| formula | symmetry | theory | remark | net magnetic moment [μB/atom] | experiment |
|---|---|---|---|---|---|
| SrAg2S2 | I41/amd | r²SCAN+rVV10 | - | 0.00 | - |
| Pd5Ba | #191 | PBEsol | - | 0.00 | - |
| Li4Ca2MgSi2N6 | C2/m | r2SCAN | - | 0.00 | - |
| Nb3Rh | Pm-3n | PBE | - | 0.00 | - |
| ZnRh2NaAs | #139 | r²SCAN+rVV10 | - | 0.00 | - |
| ZrSiTe | #129 | r²SCAN+D4 | - | 0.00 | - |
| HgK2Cl2F2 | #139 | rev-vdW-DF2 | - | 0.00 | - |
| Zr2CuSb3 | P-4m2 | r²SCAN+rVV10 | - | 0.00 | - |
| SmIr2Si2 | I4/mmm | r2SCAN | 4f moments left out | 0.00 | - |
| VCrB4 | Immm | r2SCAN | the magnetic order is undecided | 0.00 | - |
| As2Se | #63 | r²SCAN+D4 | - | 0.00 | - |
| GaScS3 | #166 | HSE06+D3 | - | 0.00 | - |
| AlLaN2 | #122 | r2SCAN | - | 0.00 | - |
| half-Heusler CoVSb | - | r2SCAN | - | 0.33 | saturation moment per atom 0.06 μB (C1_b half-Heusler) |
| OsNiDySi2 | #119 | r2SCAN | 4f moments left out | 0.00 | - |
| ScPa3 | #221 | PBE | - | 0.00 | - |
| rhombohedral SnCdO3 | - | r²SCAN+rVV10 | - | 0.00 | - |
| NbSiAs | #63 | PBE | - | 0.00 | - |
| Ga3Ni2Ba2Ge | #8 | r2SCAN | - | 0.00 | - |
| In8La5Sr3 | #221 | r²SCAN+rVV10 | - | 0.06 | - |
| ReMoP | #62 | r2SCAN | - | 0.00 | - |
| CdBi2O4 | #166 | HSE06+D3 | - | 0.00 | - |
| NiBi2 | P-3m1 | r2SCAN | - | 0.00 | - |
| LiCe2Os | Fm-3m | r²SCAN+rVV10 | - | 0.27 | - |
| scheelite WSrO4 | #88 | r²SCAN+rVV10 | - | 0.00 | - |
| HgCl2 | P-3m1 | HSE06+D3 | - | 0.00 | - |
| AlRh6LaGe3 | #187 | r2SCAN | - | 0.00 | - |
| YBa2O3F | #129 | r2SCAN | - | 0.00 | - |
| Pd3SrCsSb3 | #12 | r2SCAN | - | 0.00 | - |
| PdCsSi | #12 | r2SCAN | - | 0.05 | - |
| Tl2Pt3P | #191 | r2SCAN | - | 0.00 | - |
| BiCsCl6 | #148 | vdW-DF3-opt2 | - | 0.00 | - |